formula  symmetry  method  remark  bulk modulus B_0 [GPa]
ordered Ta3W0.5Mo0.5  I4/mmm  EAM (force field)  -  209
Pt3Al3NbTi  Pmm2  HSE06  -  174
InGaSe2  P4/mmm  r2SCAN  -  60
ordered BaGaAlSe2.5S1.5  P1  PBEsol  -  32
WTaS4  Pmma  r2SCAN+D3(BJ)  -  60
CuZnS2  P-4m2  r2SCAN  -  83
Al5NiCo2  R-3m  PBEsol  -  116
Pd2Ta3  I4/mmm  HSE06  -  212
RuCa2Si2  C2/m  PET-MAD-S 1.6 (machine-learned potential)  -  53
SnCd5ZnO8  Immm  SevenNet-l3i5 (machine-learned potential)  doubtful: the cell is unstable against strain in DFT  103
Al2NiTa  P4/mmm  PBEsol  -  170
Cu2Ir2SO5  Cm  SevenNet-l3i5 (machine-learned potential)  doubtful: it relaxed to a cell whose proportions differ from the given one's by over 8%  85
Ni5Pt2Co2  C2/m  PET-OMat-S (machine-learned potential)  -  185
Ba3NbFe2O9  P-3m1  r2SCAN  doubtful  161
Co4CuGa5  P4/mmm  PBEsol  -  176
ZnNi8Co2  C2/m  r2SCAN  -  208
NiCo4  I4/m  PBEsol  -  240
Au7PdCu  P312  EAM (force field)  -  168
ordered Ta0.25Nb0.75NiSi  Pm  r2SCAN  -  225
Ti4SiBi2  I4/mcm  PBEsol  -  94
NbCs2Br2I4  C2/m  PET-OMat-S (machine-learned potential)  -  6
TaSn2  I4/mcm  PBEsol  -  113
U3Ga5  Cmmm  PBEsol  -  127
SnBa2Te3  C2/c  PET-OMAD-S (machine-learned potential)  -  29
Ti2HfSb  Cmcm  PET-MAD-S 1.6 (machine-learned potential)  -  107
ordered Sn0.25Ge0.5Si0.25Se2  P2  r2SCAN  -  19
Y3Sc2GaSe6  Cm  MACE-MPA-0 (machine-learned potential)  -  66
Mn2IrPtSn2  P-4m2  PET-OMat-S (machine-learned potential)  -  109
GaPtNb6  I4/mmm  PBEsol  -  194
Ni2VTa5  P-4m2  PET-OMat-S (machine-learned potential)  -  192
CuAuF6  P2_1/c  SevenNet-0 (machine-learned potential)  -  27
ordered ZnS0.75Te0.125Se0.125  Pm  Stillinger-Weber (force field)  -  90